We ran PBEsol on a 2D sheet of BiSbTe3 (in-plane εxx = εyy = -1%) and found that its hole mass (harmonic mean over directions) is 0.269 m_e, its energy relative to the unstrained cell is 1.522 meV/atom and its mean in-plane stress, positive in tension is -0.764 N/m. When ScGaAl2N4 (Cm) (+0.8% biaxial strain in the (010) plane) is calculated with PBEsol, the energy relative to the unstrained cell is 1.516 meV/atom and the mean in-plane stress, positive in tension is 2.588 GPa. We ran Stillinger-Weber (force field) on Zn5SSe3Te (No. 44) (under biaxial strain of +1.6% in the (001) plane) and found that its energy relative to the unstrained cell is 4.213 meV/atom and its mean in-plane stress, positive in tension is 1.796 GPa. We ran r2SCAN on InTe (Fm-3m) (at 2 GPa) and found that its density of states within about 0.2 eV of the Fermi level is 0.453 states/eV per atom and its mean Fermi velocity is 9.991 10⁵ m/s. When Rb2BaMgP2O8 (No. 164) is calculated with SevenNet-0+D3(BJ) (machine-learned potential) (remark: without LO-TO splitting), the top optical phonon is 1073 cm⁻¹. We ran PBE on NiCu3 (No. 221) and found that its volume is 11.7 Å³ per atom. When CoCr2As2O10 (P21/c) is calculated with r2SCAN, the largest spin moment on one atom is 2.780 μB. We ran HSE06@PBE on In2Al2P3As (No. 38) (in the Ga2Al2P3As lattice) and found that its computed smallest direct gap is 2.185 eV.